Compound	Space group	System	Functional	Remark	Result
α-quartz SiO₂	-	pair made of hydrogen in an interstitial position and a carbon dopant on an oxygen site, overall spin moment 0 μB when the defect charge is +1, 1 μB when it is 0	hybrid DFT (HSE06)	such values missed their lab check	Franck–Condon relaxation energy in charge state +1 after a vertical transition from charge state 0 1.04 eV; Huang-Rhys parameter for charge state +1, from the relaxed geometry of charge state 0 19; ħΩ (charge +1, +1/0 configuration coordinate) 43 meV; Franck–Condon relaxation energy in charge state 0 after a vertical transition from charge state +1 1.13 eV; Huang-Rhys parameter for charge state 0, from the relaxed geometry of charge state +1 20; ħΩ (charge 0, +1/0 configuration coordinate) 47 meV
β-Si₃N₄	P6₃/m	pair made of a silicon monovacancy and a nitrogen monovacancy, N sublattice position coordinated by 3 Si atoms, mean separation 1.73 Å, total spin magnetization 0 μB (charge state -1), 1 μB (charge state -2), metastable state of the -1 defect	HISS	one charge is never the lowest (negative U); such values missed their lab check	Franck–Condon relaxation energy in charge state -1 after a vertical transition from charge state -2 0.99 eV; Huang-Rhys parameter for charge state -1, from the relaxed geometry of charge state -2 14; ħΩ (charge -1, -1/-2 configuration coordinate) 62 meV; Franck–Condon relaxation energy in charge state -2 after a vertical transition from charge state -1 1.03 eV; Huang-Rhys parameter for charge state -2, from the relaxed geometry of charge state -1 15; ħΩ (charge -2, -1/-2 configuration coordinate) 63 meV
monoclinic HfO2	P21/c	interstitial C, net spin 0 μB at charge 0 and 1 μB at charge -1, in a metastable form at charge 0	hybrid DFT (HSE06)	one charge is never the lowest (negative U); such values missed their lab check	Franck–Condon relaxation energy in charge state 0 after a vertical transition from charge state -1 1.53 eV; Huang-Rhys parameter for charge state 0, from the relaxed geometry of charge state -1 46; ħΩ (charge 0, 0/-1 configuration coordinate) 30 meV; Franck–Condon relaxation energy in charge state -1 after a vertical transition from charge state 0 1.49 eV; Huang-Rhys parameter for charge state -1, from the relaxed geometry of charge state 0 39; ħΩ (charge -1, 0/-1 configuration coordinate) 34 meV
β-Ga2O3	C2/m	vacancy of O next to interstitial H, on the O site with 3 Ga neighbours at a mean 1.91 Å, net spin 0 μB at charge +3 and 1 μB at charge +2, in a metastable form at charge +3	HISS	it has rearranged away from the named sites; one charge is never the lowest (negative U); the pair isn't bound at some charges; such values missed their lab check	Franck–Condon relaxation energy in charge state +3 after a vertical transition from charge state +2 2.05 eV